Computed values

ordered Cd0.2Zn0.8S (P3m1, trigonal)
functional: G₀W₀@r²SCAN (with r²SCAN's spin-orbit coupling added)
calculated direct QP gap (G₀W₀+SOC): 2.83 eV
calculated G₀W₀+SOC gap difference Eg(direct) − Eg(fundamental): 0.00 eV

Ba3Mo2O9 (R-3c)
functional: G₀W₀@r²SCAN (with r²SCAN's spin-orbit coupling added)
calculated direct QP gap (G₀W₀+SOC): 4.81 eV
calculated G₀W₀+SOC gap difference Eg(direct) − Eg(fundamental): 0.04 eV

barite-type BaSeO4
functional: G₀W₀@r²SCAN (with r²SCAN's spin-orbit coupling added)
calculated direct QP gap (G₀W₀+SOC): 7.52 eV
calculated G₀W₀+SOC gap difference Eg(direct) − Eg(fundamental): 0.04 eV

Zn3TeS2 (Cc)
functional: G₀W₀@r²SCAN (with r²SCAN's spin-orbit coupling added)
calculated direct QP gap (G₀W₀+SOC): 2.80 eV
calculated G₀W₀+SOC gap difference Eg(direct) − Eg(fundamental): 0.00 eV

Ba3(AsO4)2 (R-3m, rhombohedral)
functional: G₀W₀@r²SCAN (with r²SCAN's spin-orbit coupling added)
calculated direct QP gap (G₀W₀+SOC): 7.53 eV
calculated G₀W₀+SOC gap difference Eg(direct) − Eg(fundamental): 0.21 eV

NaCa4B3N6 (Im-3m, cubic)
functional: G₀W₀@r²SCAN
calculated direct QP gap (G₀W₀+SOC): 4.65 eV
calculated G₀W₀+SOC gap difference Eg(direct) − Eg(fundamental): 0.68 eV

CaO2 (I4/mmm, tetragonal)
functional: G₀W₀@r²SCAN
calculated direct QP gap (G₀W₀+SOC): 6.57 eV
calculated G₀W₀+SOC gap difference Eg(direct) − Eg(fundamental): 0.15 eV

TlIn2GaSe4 (I222)
functional: G₀W₀@r²SCAN (with r²SCAN's spin-orbit coupling added)
calculated direct QP gap (G₀W₀+SOC): 1.01 eV
calculated G₀W₀+SOC gap difference Eg(direct) − Eg(fundamental): 0.00 eV

LiBaAlF6 (P21/c, monoclinic)
functional: G₀W₀@r²SCAN (with r²SCAN's spin-orbit coupling added)
calculated direct QP gap (G₀W₀+SOC): 12.45 eV
calculated G₀W₀+SOC gap difference Eg(direct) − Eg(fundamental): 0.01 eV

ScAlCO (P63mc, hexagonal)
functional: G₀W₀@r²SCAN
calculated direct QP gap (G₀W₀+SOC): 3.76 eV
calculated G₀W₀+SOC gap difference Eg(direct) − Eg(fundamental): 1.19 eV